DFT results

(11-20)-oriented rhombohedral Np2NSb surface (R-3m), slab thickness = 6.7 Å / PBEsol+SOC / work function: 3.25 eV
(001)-oriented tetragonal HgCd2 surface (I4/mmm), slab thickness = 13.0 Å / DFT (r2SCAN) / mean distance to the nearest neighbour: 2.977 Å / distance between the film's outermost nuclei: 11.64 Å / shortest distance between two atoms: 2.910 Å